Simulation summary

PBEsol0 run on Be4Si4SbNAs6 in P1 (remark: doubtful: it includes the strain energy of another functional's geometry) finished: Be₂Si₂NAs₃–Be₂Si₂SbAs₃ mixing energy (C2 endmembers as reference) = 76.36 meV/atom
r2SCAN run on Ru₂ErSi₂ in I4/mmm finished: average DOS within approximately ±0.2 eV of the Fermi level = 1.036 states/eV per atom, spin polarisation near the Fermi level = -56.93 %, maximum local spin moment = 2.863 μ_B [measured: ordered moment 6.6 μB (for Er)]
SOGGA11 run on InPdSr in Pnma, Pt-on-Pd substitution (Pt_Pd), site fraction 1/8 finished: average DOS within approximately ±0.4 eV of the Fermi level = 0.528 states/eV per atom
LDA run on Zn₂Rh₅Ti(1 0 0) in I4/mmm, 7.8-Å-thick slab finished: average DOS within approximately ±0.2 eV of the Fermi level = 0.849 states/eV per atom
optB88-vdW run on CuBiS2 in Fdd2, (100) surface, 7.6 Å film finished: conduction band minimum below the vacuum level = 3.52 eV
r2SCAN run on Nb₂Ti₂C₃N in R3̄m, Pb-on-Ti substitution (Pb_Ti), site fraction 1/8 finished: length of lattice vector a = 3.146 Å, unit-cell parameter c = 30.69 Å, mean dopant-site bond length (CN = 6) = 2.340 Å, change in average atomic volume = 3.782 %
PET-OMat-S (machine-learned potential) run on ZnNi₂Mo in P4/mmm finished: lowest ω_opt(Γ) (< 0 if imaginary) = 138.7 cm⁻¹
r2SCAN run on AgPd₁₄Hf in P4/mmm, neutral Hf on the Pd site (Hf_Pd) (site 2 of 5), pure-element reservoirs, 32-atom supercell finished: formation enthalpy = -3.26 eV
HISS run on Pd5Se in C2/m, (010) surface, 4.3 Å film finished: average DOS within approximately ±0.2 eV of the Fermi level = 0.533 states/eV per atom
r2SCAN run on AlTi₂C MAX phase in P6₃/mmc, Mo-on-Ti substitution (Mo_Ti), site fraction 1/16 finished: energy of substitution = 0.74 eV
PBEsol run on ordered BeZnTe₀.₅Se₁.₅ in Pm finished: theoretical bandgap = 1.38 eV
MACE-MPA-0 (machine-learned potential) run on B11 AuTi in P4/nmm, Ga-on-Ti substitution (Ga_Ti), site fraction 1/16 finished: energy of substitution = 0.59 eV
HSE06 run on rock salt strontium sulfide(0 0 1) in Fm3̄m, 14.9-Å-thick slab finished: E_vac − E_VBM = 5.14 eV
revTPSS run on Ba₃As₂O₂Se₆ in P3̄m1 finished: theoretical bandgap = 0.73 eV
PBEsol run on Ni₂CuCo₃W₂ in C2 finished: formation enthalpy = 0.01 eV per atom
r²SCAN+D3(BJ) run on BiSbTe₃ in Pmn2₁, nanosheet, N = 2 layers finished: conduction band minimum below the vacuum level = 4.10 eV
HSEsol run on Ga₂AgAu₄La(112̄0) in R3̄m, 8.9-Å-thick slab (remark: doubtful: it includes the strain energy of another functional's geometry) finished: surface energy = 1.01 J/m^2
PET-OMat-S (machine-learned potential) run on ordered Ga₀.₂₅Al₀.₇₅As₀.₅P₀.₅ in Pm, neutral P on the Al site (P_Al) (site 3 of 3), pure-element reservoirs, 32-atom supercell finished: formation enthalpy = 2.87 eV
r2SCAN run on ordered Hf₀.₅Ti₀.₅N(0 0 1) in I4₁/amd, 6.5-Å-thick slab finished: average DOS within approximately ±0.2 eV of the Fermi level = 0.433 states/eV per atom
r2SCAN run on BaRh2In, (10-10) film, about 12 Å thick (on the ordered crystal's own axes), with Co for the outermost Rh (remark: doubtful) finished: workfunction = 3.03 eV
PBEsol run on ZnCu₂SiS₂Se₂ in P1 (remark: doubtful: it relaxed to a cell whose proportions differ from the given one's by over 8%) finished: electron effective mass = 0.14 m_e
HISS+SOC run on PdPt₂Ti₂(1 0 0) in P4/mbm, 10.9-Å-thick slab (remark: doubtful: it includes the strain energy of another functional's geometry) finished: surface energy = 2.56 J/m^2
r2SCAN run on PdAu3Al in C2/m finished: average DOS within approximately ±0.2 eV of the Fermi level = 0.272 states/eV per atom
LDA run on PtSbAs in P21/c, (001) surface, 12.5 Å film finished: average DOS within approximately ±0.2 eV of the Fermi level = 0.295 states/eV per atom